{"compound": "monoclinic hafnium dioxide", "space_group": "P21/c, monoclinic", "system": "selenium on the oxygen site (SeO), 4-fold Hf-coordinated O site, mean distance 2.20 Å, total magnetic moment 0 μB for q = +4 and 1 μB for q = +3, metastable configuration for q = +3", "method": "HSE06", "remark": "it has rearranged away from the named sites; one charge is never the lowest (negative U); the host also self-traps holes; such energies were too low in their lab check", "vertical transition energy for radiative hole capture, initial charge state +3 [eV]": 0.47, "E_abs for hole photoemission to the valence band from q = +4 (vertical) [eV]": 4.61}